r2SCAN with HSE06 band edges gives Rh on the Si site (RhSi) in Si2CN4 (Aea2, No. 41) (remark: the carriers may be the host's own; a charge may not be stable) a minimum stable charge q_min of -4 e.